ScIn2AlN4 (P-42m); DFT-PBEsol; computed minimum direct energy gap: 1.471 eV
ScInN2 (P4/mmm); DFT (LDA); computed minimum direct energy gap: 0.985 eV
Pb3S2Se (P-3m1); DFT-PBEsol; computed minimum direct energy gap: 0.185 eV
GaAlAs2 (P3m1), +1.5% biaxial strain in the (0001) plane; WC; computed minimum direct energy gap: 0.545 eV
Cd2SnMgO4 (P4mm); PBE+D3; computed minimum direct energy gap: 0.965 eV
MgCd3Zn2S6 (P3m1); PBE+D3(BJ); computed minimum direct energy gap: 1.533 eV
Mg2SSe (P-4m2); PBE0; computed minimum direct energy gap: 4.404 eV
W3MoO12 (Pmm2), -3% biaxial strain in the (001) plane; HSE06@PBE; computed minimum direct energy gap: 1.981 eV
In5Ga2PAs6 (R3m), +1.5% biaxial strain in the (0001) plane; DFT-PBE (remark: doubtful: the gap is so narrow that the bands may be crossed or inverted); computed minimum direct energy gap: 0.035 eV
HfPt2SSe5, sheet, +2% uniaxial strain along a shortest lattice vector; HSE06@PBE; computed minimum direct energy gap: 1.841 eV
Ge3Si3N8 (Pm), -1.5% biaxial strain in the (100) plane; PBE+D3(BJ); computed minimum direct energy gap: 3.440 eV
BiInSeTe2, sheet; DFT-r2SCAN; computed minimum direct energy gap: 1.167 eV
LuBi2O4Cl (P4/mmm); DFT-PBE; computed minimum direct energy gap: 1.603 eV
InCu7O4 (C2/m); DFT-PBE; computed minimum direct energy gap: 0.651 eV
InB2N3 (Fmm2); LAK; computed minimum direct energy gap: 3.655 eV
InB7N8 (Amm2); PBE+D2; computed minimum direct energy gap: 0.980 eV